Computed values

When tetragonal (P42/nmc) ZrO2 with La on 3.12% of the cation sites and V on 3.12% of the cation sites (stress-free, one quasi-random Zr30LaVO64 cell) is calculated with r²SCAN (remark: the same calculation in r2SCAN+rVV10 missed its lab check), the one third of the trace of the static dielectric tensor at fixed strain is 47.2, the lowest principal clamped static permittivity ε^S is 20.4, the median principal value of the static relative permittivity tensor, constant strain is 59.1 and the highest principal static k value at fixed strain is 62.0.